Computed values

Crystal	Symmetry	Method	mh* along c [m0]	mh* (∥ a) [m0]	Hole effective mass along [010] [m0]
Au2GeS3	Cmc21	r2SCAN+rVV10	0.41	0.67	1.3